Calculated properties

NbB2 (space group P6/mmm), Bi on Nb's site by r2SCAN meta-GGA -> Bader charge of Bi 1.13 e, magnetic moment of Bi 0 μB, relaxation volume 11.3 Å³, shortest Bi-B distance 2.53 Å, shortest Bi-Nb distance 3.14 Å
cubic titanium nitride (space group Fm-3m), Bi atom occupying a N lattice site (Bi$_\text{N}$) by r2SCAN meta-GGA -> Bader charge of Bi -0.77 e, magnetic moment of Bi 0 μB, relaxation volume 24.8 Å³, shortest Bi-Ti distance 2.44 Å, shortest Bi-N distance 3.04 Å